Simulation summary

Crystal  Symmetry  Case  Method  Result
SrTl₃  P6₃/mmc  -  DFT-r2SCAN  net magnetic moment μ 0.0 μB/atom
TlCrGeS₄  P2/m  -  DFT-r2SCAN  volumetric mass density 4.66 g/cm3; formation energy with respect to competing phases 58 meV per atom; cohesive energy of the solid 3.67 eV/atom
KGeP  R3m  -  r²SCAN+rVV10  volumetric mass density 3.18 g/cm3; formation energy with respect to competing phases 27 meV per atom; cohesive energy of the solid 3.23 eV/atom
SrPd₂Cd₂  I4/mmm  -  DFT-PBEsol  electron-phonon-coupling-weighted log-average phonon energy 9.0 meV; product λ⟨ω²⟩ of EPC constant and mean square phonon frequency 27 meV²
LuAlTeO₆  P312  temperature: 300  Boltzmann equation in r²SCAN  r2SCAN direction-averaged lattice thermal conductivity κ_L at room temperature 13.2 W m⁻¹ K⁻¹; minimum principal component of κ_ph(300 K) from the BTE at the r²SCAN level 11.54 W m⁻¹ K⁻¹; κ_L anisotropy (max/min) at room temperature from the r²SCAN phonon BTE 1.22; mean ratio of phonon line width to phonon frequency at room temperature (DFT-BTE, r2SCAN) 0.8 %; proportion of κ_L due to wave-like phonon tunnelling at room temperature (Boltzmann equation, r2SCAN) 1 %
CsBaI₃  P4/nmm  -  r²SCAN+rVV10  static dielectric constant ε_0 8
Cs₄Ti₄Ge₃O₁₆  R3m  -  r²SCAN+rVV10  volume per atom 18 Å³/atom
Fr₄CdP₂  P6₃/mmc  -  r²SCAN+rVV10  volumetric mass density 5.34 g/cm3; formation energy with respect to competing phases 61 meV per atom
Ti₇C₄O₄  P3m1  -  r²SCAN+rVV10  net magnetic moment μ 0.0 μB/atom
K₂CaAs₂  Immm  -  r²SCAN+rVV10  net magnetic moment μ 0.0 μB/atom
NaCl-type strontium oxide  -  -  DFT-r2SCAN  effective hole mass m_h* along the direction of largest mass 1.41 m_e; VB1–VB2 splitting at the VBM 0.00 eV; smallest vertical gap to the next band up among states near the conduction band edge 4.39 eV; minimum energy spacing between the highest and second-highest valence bands near the band edge 0.00 eV; abs(E_c↑ − E_c↓) 0.00 eV; magnitude of the exchange splitting of the valence band edge 0.00 eV
CaRuH₃  Pm3̄m  -  DFT-r2SCAN  calculated band-gap energy 0.0 eV
NaCaAs  P4/nmm  -  rev-vdW-DF2  ΔE_f -0.9 eV/atom
brannerite-type zinc metavanadate  -  -  r²SCAN, of the electrons alone  optical birefringence 0.313; real part of the refractive index 2.372
SrCuO2  Cmcm  -  vdW-DF-cx  ΔE_f -1.8 eV/atom
Tl₂Pb₂O₃  I2₁3  -  DFT-r2SCAN  effective hole mass m_h* along the direction of largest mass 1.00 m_e; VB1–VB2 splitting at the VBM 1.00 eV; smallest vertical gap to the next band up among states near the conduction band edge 0.00 eV; minimum energy spacing between the highest and second-highest valence bands near the band edge 0.74 eV; abs(E_c↑ − E_c↓) 0.00 eV; magnitude of the exchange splitting of the valence band edge 0.00 eV